First-principles data

* Br6 Hg1 Rb1 Ru1 in P312, #149: r2SCAN+rVV10 formation energy from the elements -0.8 eV per atom